KCs<sub>3</sub>O<sub>8</sub> (C2, No. 5) | PBEsol (remark: without LO-TO splitting) | highest zone-center phonon 1188 cm⁻¹